DFT results

RbAuGeS3 in C2/m was studied in r2SCAN+rVV10, where its atomic volume equals 27 Å³/atom.

Within r2SCAN shifted to the HSE06 gap, TlIrF6 in R-3m is found to have a n(E ⊥ c) at 589 nm of 1.87 and a nc(589 nm) of 1.71.

SrPbHgCl6 in P-31c was studied in r2SCAN+rVV10, where its nearest-neighbour Hg–Cl distance equals 2.68 Å, its nearest-neighbour Sr–Cl distance equals 2.88 Å and its nearest-neighbour Pb–Cl distance equals 2.89 Å.

Ni2Te in P-3m1 was studied in r2SCAN+rVV10, where its worst-axis ρ0λ equals 79.0 ×10⁻¹⁶ Ω m².

tetragonal IrZr4 in I4/m was studied in DFT-r2SCAN, where its interband contribution to ε2 at 0.5 eV equals 65, its interband contribution to ε2 at 0.75 eV equals 56, its interband contribution to ε2 at 1 eV equals 46, its interband contribution to ε2 at 1.25 eV equals 33, its interband contribution to ε2 at 1.5 eV equals 29 and its interband contribution to ε2 at 2 eV equals 22.

tetragonal Zn5Cu2Ni in I4/mmm was studied in DFT-r2SCAN, where its reflectance at 450 nm equals 61 %, its reflectance at 550 nm equals 58 %, its reflectance at 633 nm equals 52 % and its reflectance at 650 nm equals 53 %.

K4MgPu3O12 in Im-3m was studied in r2SCAN+U, where its avg. Bader charge (K) equals 0.86 e, its avg. Bader charge (Mg) equals 1.78 e, its avg. Bader charge (Pu) equals 2.68 e and its avg. Bader charge (O) equals -1.10 e.

rhombohedral AuLiCsSb in R3m was studied in DFT-HSE06, where its computed band-gap energy (incl. SOC) equals 0.00 eV.